Calculated properties

La<sub>5</sub>Al<sub>2</sub>Sb [I4/mcm] was studied in r²SCAN, where its ρλ along the worst axis equals 44.4 ×10⁻¹⁶ Ω m² and its charge-current spin polarization P<sub>j</sub> equals 2 %. BaAg<sub>6</sub>Zn<sub>6</sub> [Immm] was studied in r²SCAN, where its ρλ along the worst axis equals 14.9 ×10⁻¹⁶ Ω m². Zr3TaN2 [Cmcm] was studied in r²SCAN, where its ρλ along the worst axis equals 24.8 ×10⁻¹⁶ Ω m². Within r²SCAN, Ni<sub>8</sub>GaGe<sub>2</sub> [C2/m] is found to have a ρλ along the worst axis of 10.7 ×10⁻¹⁶ Ω m². Within r²SCAN, Zr<sub>2</sub>Pt<sub>3</sub>Ga<sub>5</sub> [Cmc2<sub>1</sub>] is found to have a ρλ along the worst axis of 66.3 ×10⁻¹⁶ Ω m². Within r²SCAN, MnCo<sub>2</sub>Al<sub>4</sub> [R-3m] is found to have a ρλ along the worst axis of 141 ×10⁻¹⁶ Ω m². Within r²SCAN, TiV<sub>5</sub>Pd<sub>2</sub> [P-4m2] is found to have a ρλ along the worst axis of 19.4 ×10⁻¹⁶ Ω m². Within r²SCAN, Sr<sub>3</sub>Ag<sub>3</sub>Au<sub>2</sub> [Cmcm] is found to have a ρλ along the worst axis of 34.0 ×10⁻¹⁶ Ω m². HoRhSn [P-62m] was studied in r²SCAN, where its ρλ along the worst axis equals 28.9 ×10⁻¹⁶ Ω m². LaCeVN<sub>4</sub> [Cmcm] was studied in r²SCAN, where its ρλ along the worst axis equals 154 ×10⁻¹⁶ Ω m². Y<sub>2</sub>NiAl<sub>2</sub> [Immm] was studied in r²SCAN, where its ρλ along the worst axis equals 29.2 ×10⁻¹⁶ Ω m². ZrNi [Pmma] was studied in r²SCAN, where its ρλ along the worst axis equals 21.0 ×10⁻¹⁶ Ω m².